DFT results

When a (0001)-oriented surface of Ru₃B₂ (ruthenium boride) (P6₃/mmc, no. 194) is calculated with r²SCAN, the work function is 4.2 eV.
We ran r²SCAN on a (001)-oriented surface of Ni₁₀Ge₂BTe₃ (Amm2, no. 38) (slab: large) and found that its E_ads(Cl) from r2SCAN is -0.96 eV, its E_ads of OH (r2SCAN) is -1.07 eV and its r2SCAN adsorption energy of Cl relative to that of OH is 0.12 eV.
We ran r²SCAN on NiZrTe₂ (nickel zirconium telluride) (Pmna, no. 53) and found that its shear modulus is 14 GPa and its Young's modulus E is 35 GPa.
When YThHfN₃ (yttrium thorium hafnium nitride) (P3m1, no. 156) is calculated with r²SCAN, the formation enthalpy is -1.8 eV atom⁻¹.
When Sc₆S₇ (scandium sulfide) (P3̄, no. 147) is calculated with r²SCAN+rVV10, the theoretical density is 3.34 g/cm^3, the cohesive energy is 5.76 eV atom⁻¹ and the D(EF) is 0.408 per eV per atom.
When K₂Ni₂C₆O₁₅ (R3̄c, no. 167) is calculated with r²SCAN+U, the bulk modulus B is 40 GPa.
When Zr2CI2 (P-3m1) is calculated with r²SCAN+rVV10, the V/N is 23 A^3/atom.
We ran r²SCAN+rVV10 on CsNi12Ge4Te8 (P-6m2) and found that its formation enthalpy is -0.3 eV atom⁻¹.
When Sr₃Zn₂As₂S₂ (R3̄m, no. 166) is calculated with r²SCAN+rVV10, the V/N is 24 A^3/atom.
We ran r²SCAN on a (213̄0)-oriented surface of w-BAs and found that its E_surf is 1.3 J/m^2.
When H at an interstitial site in orthorhombic GeSe is calculated with r²SCAN+rVV10, against HSE06's band edges, the donor level below the CBM is 0.49 eV, the defect acceptor level above the valence band edge is 0.87 eV, the distance of the deepest charge transition level from the closer band edge is 0.49 eV and the H⁺ interstitial formation energy at the top of the valence band (chemical potential from H₂ gas) is 0.70 eV.
When Na2AsSe2S (C2/m) is calculated with HSE, the computed electronic band gap is 2.2 eV.